When Cl_O in a-InGaZnO₄ (cooling rate 3 K/ps) (charge +1, as a chloride ion, with Cl bonded to In at 2.54 Å, Zn at 2.55 Å, In at 2.56 Å, In at 2.72 Å) is calculated with r²SCAN (remark: a learned potential made the glass), the highest harmonic vibrational frequency of the defect atoms (host fixed) is 287 1/cm and the Bader charge of that Cl is -0.63 e.

We ran r²SCAN on interstitial F in amorphous In-Ga-Zn oxide (In:Ga:Zn = 1:2:1) (charge -1, as a fluoride ion, with F bonded to Ga at 1.91 Å) (remark: a learned potential made the glass) and found that its highest harmonic vibrational frequency of the defect atoms (host fixed) is 398 1/cm and its Bader charge of that F is -0.81 e.

We ran r²SCAN on F interstitial in 2:3:1 (In:Ga:Zn) amorphous In-Ga-Zn oxide (fluorine incorporated as fluoride, bridging gallium (2.08 Å) and indium (2.12 Å), defect charge -1) (remark: a learned potential made the glass) and found that its highest harmonic vibrational frequency of the defect atoms (host fixed) is 388 1/cm and its Bader charge of that F is -0.80 e.

We ran r²SCAN on Cl interstitial in 1:3:2 (In:Ga:Zn) amorphous In-Ga-Zn oxide (charge -1, as a chloride ion, with Cl bonded to Ga at 2.40 Å, Zn at 2.68 Å) (remark: a learned potential made the glass) and found that its highest harmonic vibrational frequency of the defect atoms (host fixed) is 276 1/cm and its Bader charge of that Cl is -0.71 e.

We ran r²SCAN on a single N-for-O substitution in an amorphous oxide with cation composition In:Ga:Zn = 2:2:1 (charge -1, as a nitride ion, with N bonded to In at 2.07 Å, In at 2.12 Å, In at 2.15 Å, In at 2.26 Å) (remark: a learned potential made the glass) and found that its highest harmonic vibrational frequency of the defect atoms (host fixed) is 665 1/cm and its Bader charge of that N is -1.54 e.

We ran r²SCAN on O interstitial in 1:4:1 (In:Ga:Zn) amorphous In-Ga-Zn oxide (charge -2, as an oxide ion, with O bonded to Ga at 1.95 Å, Zn at 1.99 Å, Ga at 2.03 Å, Ga at 2.10 Å) (remark: a learned potential made the glass) and found that its highest harmonic vibrational frequency of the defect atoms (host fixed) is 532 1/cm and its Bader charge of that O is -1.32 e.